amorphous Ga2O3, Ga atom (with a share of the trapped electrons; neighbours O at 1.88 and 1.99 Å; H at 1.58 Å; nearest metal Ga at 2.40 Å; 1.0 Å from the defect) at an O vacancy with one H 2.3 Å away (charge -1; as H on metal; the missing O was bonded to 3 Ga; the metals nearest to the vacant site are Ga at 1.0 Å, Ga at 1.7 Å, Ga at 3.0 Å, Ga at 3.5 Å and Ga at 3.6 Å)
functional: DFT (r2SCAN)
remark: a learned potential made the glass; metals trap two of the electrons; includes a lasting rearrangement of the glass
gain of s electrons in the atom's sphere (relative to the same atom without the defect): 0.17

amorphous phase of In-Ga-Zn-O with 1:4:1 cation stoichiometry, Ga atom (with a share of the trapped electrons; neighbours O at 1.88, 1.95 and 1.95 Å; nearest metal In at 3.01 Å; 1.35 Å from the defect) at an O vacancy (charge 0; the missing O was bonded to 1 In and 2 Ga; nearest metals Ga at 1.3 Å, In at 1.9 Å, Ga at 2.0 Å, Zn at 3.3 Å and Ga at 3.4 Å)
functional: DFT (r2SCAN)
remark: a learned potential made the glass
gain of s electrons in the atom's sphere (relative to the same atom without the defect): 0.12

amorphous InGaZnO4 of low density (5.24 g/cm³), In atom (with a share of the trapped electrons; neighbours O at 2.10, 2.25, 2.26 and 2.30 Å; nearest metal In at 2.74 Å; 1.98 Å from the defect) at an O vacancy with one H 3.9 Å away (charge -1; as H on metal; the missing O was bonded to 2 In and 1 Ga; the metals nearest to the vacant site are In at 1.6 Å, In at 2.0 Å, In at 2.9 Å, In at 3.5 Å and Ga at 3.5 Å)
functional: DFT (r2SCAN)
remark: a learned potential made the glass; metals trap two of the electrons, and in HSE06 such forms are almost never as stable as charge +1
gain of s electrons in the atom's sphere (relative to the same atom without the defect): 0.11

amorphous indium gallium oxide with an atomic In:Ga ratio of 1:2, Ga atom (with a share of the trapped electrons; neighbours O at 1.85, 1.96 and 1.98 Å; nearest metal In at 2.73 Å; 2.54 Å from the defect) at interstitial H (charge -1; as a hydroxyl; nearest metals Ga at 2.4 Å, Ga at 2.5 Å, Ga at 2.5 Å, In at 2.9 Å and Ga at 3.2 Å)
functional: DFT (r2SCAN)
remark: a learned potential made the glass; metals trap two of the electrons, and in HSE06 such forms are almost never as stable as charge +1
gain of s electrons in the atom's sphere (relative to the same atom without the defect): 0.14